| Formula | Theory | Remark | Fermi energy at 300 K [eV] | Acceptor ionization energy [eV] |
|---|---|---|---|---|
| GaN doped with magnesium (10^17.2 atoms/cm³) and germanium (10^16.75 atoms/cm³) and grown in 10^0 bar of hydrogen at 700 °C and anion share 1 | r²SCAN | hydrogen from H2 or its compound with the anion, whichever gives it the lower chemical potential | 0.230 | 0.218 |